First-principles data

* Hf2ZrN [P6_3/mmc, hexagonal]: DFT (PBEsol) electrical resistivity of a square nanowire 8 nm wide at 300 K 115.8 μΩ·cm
* Lu3Si3B2H [P-62m, hexagonal]: DFT (PBEsol) electrical resistivity of a square nanowire 8 nm wide at 300 K 48.0 μΩ·cm
* SrCuGe3 [I4mm, tetragonal]: DFT (PBEsol) electrical resistivity of a square nanowire 8 nm wide at 300 K 23.6 μΩ·cm
* LaCoIn5 [P4/mmm, tetragonal]: DFT (PBEsol) electrical resistivity of a square nanowire 8 nm wide at 300 K 27.4 μΩ·cm